First-principles data

Crystal & Space group & Case & Method & Remark & Result \\
\hline
rhombohedral HfZr$_4$CN$_4$ & R3m & +1% uniaxial strain along [1-100] & GGA-PBEsol & - & D(E) averaged from about 0.2 eV below to about 0.2 eV above E$_F$ 0.305 states/eV per atom; strain energy per atom 1.279 meV atom⁻¹; σ (uniaxial, tension positive) 3.695 GPa \\
MnPt2Co & I4/mmm & - & GGA-PBEsol & not the ground state & D(E) averaged from about 0.2 eV below to about 0.2 eV above E$_F$ 1.201 states/eV per atom; mean Fermi velocity ⟨v$_F$⟩ 2.659 10⁵ m/s; near-E$_F$ spin polarization 15.70 %; VRH shear modulus G 105.4 GPa; polycrystalline Young's modulus (Hill) 269.4 GPa; elastic stiffness constant C$_{11}$ 282.2 GPa \\